crystal; symmetry; system; method; result
La3Pd4Cd4; Immm; -; SevenNet-0 (machine-learned potential); lowest optical phonon frequency at Γ (imaginary shown as negative) 37.73 cm⁻¹
trigonal ordered TiSe1.75Te0.25; #156; -; rVV10; ΔE_f -1.03 eV/atom
Ca2PdIr3Ge2P2; C2; -; PBEsol; ΔE_f -0.77 eV/atom
rhombohedral As2In5N2Sb; #160; -; r²SCAN; ΔE_f 0.03 eV/atom
monoclinic Co2NiRu; #8; [100], [010] shear strain component = +2.25%; LDA; net magnetization 0.53 Bohr magnetons per atom
orthorhombic Al2O6PbSn; #38; -; r2SCAN+rVV10; "strong-absorption onset (α = 10 μm⁻¹) 2.826 eV; reflectance at 589 nm 18.98 %; refractive index at a wavelength of 589 nm 2.506; k at 589 nm 0.283; refractive index at a wavelength of 193 nm 2.223; k at 193 nm 1.026"
tetragonal CrPd6Ru; #123; -; HSE03; "near-Fermi-level density of states (DOS, window half-width ≈ 0.2 eV) 0.698 states/eV per atom; spin polarization around the Fermi energy 5.28 %; largest local spin magnetic moment μ_spin 3.680 μ_B"
cubic CdMo3; #223; -; HSE06; calculated energy band gap 0.00 eV
ZrS2; -; sheet; HSE06; calculated E_g^dir 2.630 eV
hexagonal Co4FePd; #191; -; rVV10; bulk modulus K 185 GPa
orthorhombic Co5Nb2W; #44; same cell size and shape as Nb2WMo5; r²SCAN; "near-Fermi-level density of states (DOS, window half-width ≈ 0.2 eV) 1.044 states/eV per atom; spin polarization around the Fermi energy -16.77 %; largest local spin magnetic moment μ_spin 2.098 μ_B"
tetragonal Ru3Ta; #139; -; LDA; calculated energy band gap 0.00 eV
tetragonal BGa3P4; #121; -; HSE06; calculated energy band gap 1.91 eV
Ti5TaSb2; P-4m2; +2% uniaxial strain along [001]; r²SCAN; "strain energy E_s 3.879 meV atom⁻¹; stress along the uniaxial loading direction (positive for tension) 3.482 GPa"
monoclinic ordered TaTe1.75S0.25; #6; -; r2SCAN+D3(BJ); atomic volume 25.9 Å3/atom
monoclinic PdSe3Si; #12; -; GLLB-SC; calculated energy band gap 1.65 eV